DFT results

Calculations on a complex of the N vacancy and a Ca dopant on an Al site in wurtzite aluminum nitride (net spin 0 μB at charge +2 and 1 μB at charge +1) with DFT-HSE06 (remark: such values missed their lab check) yield an emission linewidth at 0 K for electron capture by the +2 charge state of 0.56 eV.

With DD-r²SCAN, we obtain for a complex of Ni in an interstitial position and Sn at a substitutional site in diamond cubic silicon (net spin 1 μB at charge +1 and 0 μB at charge 0) (remark: the pair isn't bound at some charges; such values missed their lab check) an emission linewidth at 0 K for electron capture by the +1 charge state of 0.08 eV.

With DFT-r2SCAN, we obtain for a complex of a P dopant on a C site and a Mg dopant on a Si site in 4H-silicon carbide in P6_3mc, hexagonal (on the quasi-cubic site of C and the quasi-cubic site of Si, net spin 1 μB at charge 0 and 0 μB at charge -1) (remark: such values missed their lab check) an emission linewidth at 0 K for electron capture by the 0 charge state of 0.39 eV and a spectral width of the emission at T = 0 K (h⁺ capture, initial q = -1) of 0.27 eV.